Simulation summary

crystal, system, functional, remark, adsorbed-product state energy with respect to the isolated reactants [eV], ΔEr for non-interacting reactants going to non-interacting products [eV]
a-HfO₂ (6.7 OH/nm²), "reaction O-H* + Hf(NO3)4 → O-Hf(NO3)3* + HNO3 at a full inhibitor layer of acetylacetone (enol) (bound by Hacac + OH* → C5H7O2* + H2O; 3.3 per nm²), surface cell area 1.19 nm²", rev-vdW-DF2//r2SCAN+rVV10, "not checked against measurements; one patch of a glass that a learned potential made; the inhibitors move aside, over an unknown barrier", 0.06, 0.77